formula	method	remark	minimum energy thermochemically required for the reaction at 0 K [eV]
gas-phase reaction e + MgBr(NH2) → Mg(NH2) + Br⁺ + 2e	ωB97M-V//ωB97X-D3(BJ)	not checked against measurements	15.96